Ru(0001) (clean surface), reaction Ru(tmm)(CO)3 → C7H5O3Ru* + H* (by C-H scission; Ru(tmm)(CO)3 = tricarbonyl(trimethylenemethane)ruthenium) at a full inhibitor layer of acetylacetone (enol) (bound by Hacac → C5H7O2* + ½ H2; 2.5 per nm²), less one molecule per cell,, surface cell area 1.57 nm², p = 10 Pa; transition-state theory on optB88-vdW//r2SCAN+rVV10 (remark: not checked against measurements; from a constrained structure, not a true saddle; the rate leaves out the wait in a deeper state, so may be far too fast; the top may be a constrained point on the way into the layer; with estimated vibrations); E<sub>a</sub>(from adsorbed state, 250 °C) in the Arrhenius rate law 0.28 eV; log10 k<sub>fwd</sub> (k<sub>fwd</sub> in s⁻¹, adsorbed reactant) at 250 °C 10.1; log10 of the back-reaction rate constant in s⁻¹ at 250 °C -4.7; log10 of the fraction of impinging molecules that react at 250 °C -0.5
W(110) (clean surface), reaction Mo(CO)6 → Mo(CO)6* (between the inhibitors) at a full inhibitor layer of ethanol (bound by EtOH → C2H5O* + ½ H2; 6.7 per nm²), surface cell area 1.48 nm², p = 10 Pa; transition-state theory on rev-vdW-DF2//r2SCAN+rVV10 (remark: not checked against measurements; from a constrained structure, not a true saddle; the inhibitors move aside, over an unknown barrier; the top may be a constrained point on the way into the layer; with estimated vibrations); E<sub>a</sub>(from adsorbed state, 250 °C) in the Arrhenius rate law 2.84 eV; log10 k<sub>fwd</sub> (k<sub>fwd</sub> in s⁻¹, adsorbed reactant) at 250 °C -17.0; log10 of the back-reaction rate constant in s⁻¹ at 250 °C -21.6; log10 of the fraction of impinging molecules that react at 250 °C -31.1
bare TiN(100), reaction Ru(EtCp)2 → C14H17Ru* + H* (by C-H scission, on the surface's metal atoms; Ru(EtCp)2 = bis(ethylcyclopentadienyl)ruthenium) at a full inhibitor layer of 1,3-dimethylimidazol-2-ylidene (bound by IMe → C5H7N2* + ½ H2; 3.4 per nm²), 1.78 nm² cell, gas at 10 Pa; transition-state theory on r2SCAN+rVV10 (remark: not checked against measurements; its electronic state is in doubt; with estimated vibrations); E<sub>a</sub>(from adsorbed state, 250 °C) in the Arrhenius rate law 1.89 eV; lg(A/s⁻¹) for the forward reaction of the adsorbed reactant, T = 250 °C 13.5; log10 k<sub>fwd</sub> (k<sub>fwd</sub> in s⁻¹, adsorbed reactant) at 250 °C -4.7
amorphous HfO<sub>2</sub> surface bearing 6.7 OH groups per nm², reaction [C6H13S]* + HfCp(NMe2)3 → NMe2* + [C6H13S]Hf(C5H5)(NMe2)2 (HfCp(NMe2)3 = (cyclopentadienyl)tris(dimethylamido)hafnium) at a full inhibitor layer of hexanethiol (bound by HexSH + OH* → C6H13S* + H2O; 4.2 per nm²), less one molecule per cell,, surface cell area 1.19 nm², p = 10 Pa; transition-state theory on optB88-vdW//r2SCAN+rVV10 (remark: not checked against measurements; from a constrained structure, not a true saddle; one patch of a glass that a learned potential made; with estimated vibrations); E<sub>a</sub>(from adsorbed state, 250 °C) in the Arrhenius rate law 1.72 eV; log10 k<sub>fwd</sub> (k<sub>fwd</sub> in s⁻¹, adsorbed reactant) at 250 °C -8.5; log10 of the back-reaction rate constant in s⁻¹ at 250 °C -3.9; log10 of the fraction of impinging molecules that react at 250 °C -16.6
amorphous Si3N4 with 4.3 NH2 and 4.3 NH per nm², carrying the product of N-H* + WF6 → N-WF5* + HF, reaction WF5* + H2 → WHF4* + HF, 1.16 nm² cell, gas at 10 Pa; transition-state theory on r2SCAN+rVV10 (remark: not checked against measurements; its edge-sharing tetrahedra may be unusually reactive; one patch of a glass that a learned potential made; the precursor's own reaction is doubtful; the products lie above the transition state; the slab has a lower form); E<sub>a</sub>(from adsorbed state, 250 °C) in the Arrhenius rate law 0.88 eV; lg(A/s⁻¹) for the forward reaction of the adsorbed reactant, T = 250 °C 9.9; log10 k<sub>fwd</sub> (k<sub>fwd</sub> in s⁻¹, adsorbed reactant) at 250 °C 1.4; log10 of the fraction of impinging molecules that react at 250 °C -15.6
amorphous SiO<sub>2</sub> surface bearing 4.1 OH groups per nm², reaction O-H* + Hf(NEtMe)4 → O-Hf(NEtMe)3* + HNEtMe (Hf(NEtMe)4 = tetrakis(ethylmethylamido)hafnium) at a full inhibitor layer of bis(dimethylamino)dimethylsilane (bound by SiMe2(NMe2)2 + H* → SiC4H12N* + C2H7N; 2.1 per nm²), less one molecule per cell,, surface cell area 1.45 nm², p = 10 Pa; transition-state theory on r2SCAN+rVV10 (remark: not checked against measurements; one patch of a glass that a learned potential made; the reference layer relaxed to a lower form; the slab has a lower form; with estimated vibrations); E<sub>a</sub>(from adsorbed state, 250 °C) in the Arrhenius rate law 0.21 eV; lg(A/s⁻¹) for the forward reaction of the adsorbed reactant, T = 250 °C 13.3; log10 k<sub>fwd</sub> (k<sub>fwd</sub> in s⁻¹, adsorbed reactant) at 250 °C 11.2; log10 of the back-reaction rate constant in s⁻¹ at 250 °C 3.5; log10 of the fraction of impinging molecules that react at 250 °C -1.8
amorphous Ta2O5 with 4.7 OH per nm², reaction Ru(dmbd)(CO)3 → Ru(dmbd)(CO)2* + CO (Ru(dmbd)(CO)3 = tricarbonyl(2,3-dimethylbutadiene)ruthenium), 1.27 nm² cell, gas at 10 Pa; transition-state theory on rev-vdW-DF2//r2SCAN+rVV10 (remark: this method missed its lab check on sticking probabilities; one patch of a glass that a learned potential made; other bonds change too; the slab has a lower form); E<sub>a</sub>(from adsorbed state, 250 °C) in the Arrhenius rate law 1.75 eV; log10 k<sub>fwd</sub> (k<sub>fwd</sub> in s⁻¹, adsorbed reactant) at 250 °C -3.4; log10 of the back-reaction rate constant in s⁻¹ at 250 °C 7.2; log10 of the fraction of impinging molecules that react at 250 °C -13.4
amorphous Al<sub>2</sub>O<sub>3</sub> surface bearing 7.2 OH groups per nm², reaction [C4H9O3P]H* + MoO2Cl2 → [C4H9O3P]MoOCl2(OH)* at a full inhibitor layer of butylphosphonic acid (bound by BuPO3H2 + OH* → PC4H10O3* + H2O; 5.4 per nm²), surface cell area 1.11 nm², p = 10 Pa; transition-state theory on r2SCAN+rVV10 (remark: not checked against measurements; an unconfirmed saddle; one patch of a glass that a learned potential made; the reference layer relaxed to a lower form; the slab has a lower form; with estimated vibrations); E<sub>a</sub>(from adsorbed state, 400 °C) in the Arrhenius rate law 1.28 eV; lg(A/s⁻¹) for the forward reaction of the adsorbed reactant, T = 400 °C 12.4; log10 k<sub>fwd</sub> (k<sub>fwd</sub> in s⁻¹, adsorbed reactant) at 400 °C 2.8; log10 of the back-reaction rate constant in s⁻¹ at 400 °C 6.2; log10 of the site-normalized forward reaction rate in s⁻¹ at 400 °C, treating the reaction as irreversible -7.2
bare Cu(111), reaction [C4H9S]* + HfI4 → I* + [C4H9S]HfI3 at a full inhibitor layer of butanethiol (bound by BuSH → C4H9S* + ½ H2; 6.1 per nm²), less one molecule per cell,, 1.48 nm² cell, gas at 10 Pa; transition-state theory on rev-vdW-DF2//r2SCAN+rVV10 (remark: not checked against measurements; from a constrained structure, not a true saddle; with estimated vibrations); E<sub>a</sub>(from adsorbed state, 250 °C) in the Arrhenius rate law 1.69 eV; log10 k<sub>fwd</sub> (k<sub>fwd</sub> in s⁻¹, adsorbed reactant) at 250 °C -2.5; log10 of the fraction of impinging molecules that react at 250 °C -16.0
Mo(110) (clean surface), reaction MoO2Cl2 → MoO2Cl* + Cl* at a full inhibitor layer of 1,2,4-triazole (bound by triazole → C2H3N3*; 2.6 per nm²), surface cell area 1.54 nm², p = 10 Pa; transition-state theory on optB88-vdW//r2SCAN+rVV10 (remark: not checked against measurements; with estimated vibrations); E<sub>a</sub>(from adsorbed state, 400 °C) in the Arrhenius rate law 1.40 eV; log10 k<sub>fwd</sub> (k<sub>fwd</sub> in s⁻¹, adsorbed reactant) at 400 °C 2.8; log10 of the back-reaction rate constant in s⁻¹ at 400 °C 2.1; log10 of the site-normalized forward reaction rate in s⁻¹ at 400 °C, treating the reaction as irreversible 2.8
amorphous MoO3 with 4.1 OH per nm² (a model of molybdenum's native oxide), reaction O-H* + HfCpCl3 → O-Hf(C5H5)Cl2* + HCl (HfCpCl3 = trichloro(cyclopentadienyl)hafnium), 1.46 nm² cell, gas at 10 Pa; transition-state theory on r2SCAN+rVV10 (remark: this method missed its lab check on sticking probabilities; one patch of a glass that a learned potential made); E<sub>a</sub>(from adsorbed state, 250 °C) in the Arrhenius rate law 0.52 eV; lg(A/s⁻¹) for the forward reaction of the adsorbed reactant, T = 250 °C 12.4; log10 k<sub>fwd</sub> (k<sub>fwd</sub> in s⁻¹, adsorbed reactant) at 250 °C 7.3; log10 of the back-reaction rate constant in s⁻¹ at 250 °C 12.1; log10 of the fraction of impinging molecules that react at 250 °C -2.5
amorphous Si2N2O with 1.7 NH2, 3.4 OH and 3.4 NH per nm², reaction O-H* + Ru(tmm)(CO)3 → O-Ru(CO)3(tmm·H)* (Ru(tmm)(CO)3 = tricarbonyl(trimethylenemethane)ruthenium), 1.18 nm² cell, gas at 10 Pa; transition-state theory on HSE06-D3(BJ)//r2SCAN+rVV10 (remark: r2SCAN+rVV10 missed its lab check on sticking probabilities; its edge-sharing tetrahedra may be unusually reactive; one patch of a glass that a learned potential made; the slab has a lower form); E<sub>a</sub>(from adsorbed state, 250 °C) in the Arrhenius rate law 1.10 eV; log10 k<sub>fwd</sub> (k<sub>fwd</sub> in s⁻¹, adsorbed reactant) at 250 °C 1.9; log10 of the back-reaction rate constant in s⁻¹ at 250 °C 5.3; log10 of the site-normalized forward reaction rate in s⁻¹ at 250 °C, treating the reaction as irreversible -4.6
amorphous InGaZnO<sub>4</sub> surface bearing 6.9 OH groups per nm², reaction HfCl4 → HfCl3* + Cl* at a full inhibitor layer of butanethiol (bound by BuSH + OH* → C4H9S* + H2O; 5.2 per nm²), less one molecule per cell,, surface cell area 1.16 nm², p = 10 Pa; transition-state theory on HSE06-D3(BJ)//r2SCAN+rVV10 (remark: not checked against measurements; from a constrained structure, not a true saddle; one patch of a glass that a learned potential made; the slab has a lower form; the top may be a constrained point on the way into the layer; with estimated vibrations); E<sub>a</sub>(from adsorbed state, 250 °C) in the Arrhenius rate law 0.68 eV; log10 k<sub>fwd</sub> (k<sub>fwd</sub> in s⁻¹, adsorbed reactant) at 250 °C 8.1; log10 of the back-reaction rate constant in s⁻¹ at 250 °C -2.4; log10 of the fraction of impinging molecules that react at 250 °C -0.9
Pt(111) (clean surface), reaction Hf(NMe2)4 → C8H23HfN4* + H* (by C-H scission; Hf(NMe2)4 = tetrakis(dimethylamido)hafnium) at a full inhibitor layer of 3-hexyne (bound by hexyne → C6H9* + ½ H2; 3.0 per nm²), less one molecule per cell,, surface cell area 1.67 nm², p = 10 Pa; transition-state theory on optB88-vdW//r2SCAN+rVV10 (remark: not checked against measurements; with estimated vibrations); E<sub>a</sub>(from adsorbed state, 250 °C) in the Arrhenius rate law 0.46 eV; log10 k<sub>fwd</sub> (k<sub>fwd</sub> in s⁻¹, adsorbed reactant) at 250 °C 4.8; log10 of the back-reaction rate constant in s⁻¹ at 250 °C 8.4; log10 of the fraction of impinging molecules that react at 250 °C -3.4
amorphous TiO<sub>2</sub> surface bearing 4.1 OH groups per nm², reaction O-H* + HfCl4 → O-HfCl3* + HCl at a full inhibitor layer of bis(dimethylamino)dimethylsilane (bound by SiMe2(NMe2)2 + H* → SiC4H12N* + C2H7N; 2.0 per nm²), less one molecule per cell,, surface cell area 1.46 nm², p = 10 Pa; transition-state theory on rev-vdW-DF2//r2SCAN+rVV10 (remark: not checked against measurements; from a constrained structure, not a true saddle; one patch of a glass that a learned potential made; with estimated vibrations); E<sub>a</sub>(from adsorbed state, 250 °C) in the Arrhenius rate law 0.34 eV; log10 k<sub>fwd</sub> (k<sub>fwd</sub> in s⁻¹, adsorbed reactant) at 250 °C 9.8; log10 of the fraction of impinging molecules that react at 250 °C 0.0
H/Si(100)-(2×1) at one H per dimer atom, reaction [C4H9O3P]H* + MoCl5 → [C4H9O3P]MoCl4* + HCl at a full inhibitor layer of butylphosphonic acid (bound by BuPO3H2 + H* → PC4H10O3* + H2; 5.1 per nm²), less one molecule per cell,, surface cell area 1.18 nm², p = 10 Pa; transition-state theory on HSE06-D3(BJ)//r2SCAN+rVV10 (remark: not checked against measurements; from a constrained structure, not a true saddle; its electronic state is in doubt; the true top may be higher; with estimated vibrations); E<sub>a</sub>(from adsorbed state, 400 °C) in the Arrhenius rate law 0.88 eV; log10 k<sub>fwd</sub> (k<sub>fwd</sub> in s⁻¹, adsorbed reactant) at 400 °C 6.2; log10 of the fraction of impinging molecules that react at 400 °C -6.5